{"compound": "cubic CuI(110) grown on tetragonal CdSnAs2(110)", "method": "HSE06", "remark": "not checked against measurements", "band offset VBM(film) − VBM(substrate) [eV]": -0.14, "band offset CBM(film) − CBM(substrate) [eV]": 2.21}
{"compound": "Yb/GaSb(001) metal-semiconductor junction", "method": "r2SCAN with HSE06 band edges", "remark": "this method failed a lab check: a barrier's change between two contacts on one III–V crystal; this method failed a lab check: a barrier's change between two nitrides or other such compounds on Si or Ge", "Schottky barrier to the conduction band [eV]": 0.22, "Schottky barrier to the valence band [eV]": 0.32}
{"compound": "Ta2AlC/AlSb(110) metal-semiconductor junction", "method": "r2SCAN", "interface energy [J m-2]": 1.36}
{"compound": "interface between Cu(001) and rhombohedral trifluoride-structured AlF3(10−10)", "method": "r2SCAN+rVV10", "film–substrate separation [Å]": 2.41}
{"compound": "orthorhombic PtGeSe(010) covered by tetragonal RuO2(110)", "method": "r2SCAN+rVV10 with HSE06 band edges", "remark": "this method failed a lab check: a barrier's change between two metals on one substrate", "Schottky barrier to the conduction band [eV]": 0.56, "Schottky barrier to the valence band [eV]": 0.33}
{"compound": "interface between Rh(111) and andalusite-structured Al2SiO5(101)", "method": "r2SCAN+rVV10", "remark": "this method failed a lab check: a work of adhesion's change between two substrates", "ideal work of separation (W_sep) [J m-2]": 0.95, "work of adhesion (capped at twice the metal surface energy) [J m-2]": 0.95, "contact angle θ [°]": 130}
{"compound": "In0.0625Ga0.9375As0.125P0.875/GaP interface (substrate: Al0.8125Ga0.1875P(001))", "method": "HSE06+SOC", "band offset CBM(second layer) − CBM(first layer) [eV]": -0.038, "band offset VBM(first layer) − VBM(second layer) [eV]": 0.107, "theoretical band gap of the first layer [eV]": 2.093, "theoretical band gap of the second layer [eV]": 2.163}
{"compound": "MgPd on AlGaN2(0001)", "method": "r2SCAN", "interface energy [J m-2]": 1.50}
{"compound": "crystalline OsTi on amorphous Al2O3", "method": "r2SCAN", "remark": "a learned potential made the glass; this method failed its lab check", "effective metal work function [eV]": 4.208}
{"compound": "C2/m Pt3Si(10-1) on F-43m ZnSe(110)", "method": "r2SCAN+rVV10", "remark": "this method failed a lab check: work of separation", "separation work [J m-2]": 1.21}
{"compound": "Re3Ti on top of a-Al2O3", "method": "r2SCAN", "remark": "a learned potential made the glass", "work function of the metal surface exposed by separating the interface [eV]": 3.738, "work per unit area to separate the interface without relaxation [J m-2]": 2.873}
{"compound": "trigonal Se(10-10) grown on rhombohedral RbHoS2(10-11)", "method": "r2SCAN+rVV10", "separation work [J m-2]": 0.26, "shortest nearest-neighbor distance across the interface [Å]": 2.86, "interface dipole [eV]": 0.91}
{"compound": "InAs channel with an a-TaO2.14N0.24 dielectric", "method": "dielectric-dependent PBE0", "remark": "a learned potential made the glass; this method failed its lab check", "theoretical E_g (insulator) [eV]": 4.783}
{"compound": "Fm-3m Pb(100) on R-3c IrF3(10-11)", "method": "r2SCAN+rVV10 with HSE06 band edges", "remark": "this method failed a lab check: a barrier's change between two metals on one substrate", "Schottky barrier to the conduction band [eV]": 2.02, "Schottky barrier to the valence band [eV]": 1.21}
{"compound": "CoNb on amorphous HfO2", "method": "r2SCAN", "remark": "a learned potential made the glass", "work function of the metal surface exposed by separating the interface [eV]": 3.796, "work per unit area to separate the interface without relaxation [J m-2]": 2.819}
{"compound": "tetragonal InGaSb2(001) [zincblende (100)] grown on tetragonal AgInTe2(001), fit 4", "method": "HSE06", "remark": "not checked against measurements", "band offset VBM(film) − VBM(substrate) [eV]": 0.22, "band offset CBM(film) − CBM(substrate) [eV]": -0.47}
{"compound": "tetragonal NbBO4(100) grown on tetragonal GeO2(110)", "method": "r2SCAN+rVV10 with HSE06 band edges", "band offset VBM(film) − VBM(substrate) [eV]": -0.24, "band offset CBM(film) − CBM(substrate) [eV]": 0.31}
{"compound": "NbAu2/GaAs(110) metal-semiconductor junction", "method": "r2SCAN with HSE06 band edges", "remark": "this method failed its lab check", "Schottky barrier to the conduction band [eV]": 0.69, "Schottky barrier to the valence band [eV]": 0.53}
{"compound": "P213 CoSi(100) on Pm-3m Mg3NF3(100)", "method": "r2SCAN+rVV10", "remark": "this method failed a lab check: work of separation", "separation work [J m-2]": 1.71}
{"compound": "amorphous Ga0.6Hf0.4O1.7 on AlGaAs2", "method": "r2SCAN", "remark": "a learned potential made the glass; this method failed its lab check", "density of the insulating layer [g/cm^3]": 6.637, "optical permittivity of the dielectric": 3.591}
{"compound": "Ni3Sn4 on AlGaN2(000-1)", "method": "r2SCAN with HSE06 band edges", "remark": "this method failed its lab check", "Schottky barrier to the conduction band [eV]": 2.22, "Schottky barrier to the valence band [eV]": 1.96}
{"compound": "InAs0.25P0.75/In0.4375Ga0.5625As on InP(001)", "method": "HSE06+SOC", "band offset CBM(second layer) − CBM(first layer) [eV]": -0.186, "band offset VBM(first layer) − VBM(second layer) [eV]": -0.281, "theoretical band gap of the first layer [eV]": 1.094, "theoretical band gap of the second layer [eV]": 0.627}
{"compound": "amorphous Zr0.9Si0.1O1.22N0.52 on monolayer MoS2", "method": "r2SCAN with hybrid band edges", "remark": "a learned potential made the glass; this method failed its lab check", "electron barrier height [eV]": 1.735, "hole barrier height [eV]": 0.237}
{"compound": "Ru3Ag on top of a-HfO2", "method": "r2SCAN with HSE06 band edges", "remark": "a learned potential made the glass; doubtful", "Schottky barrier to the valence band [eV]": 3.553}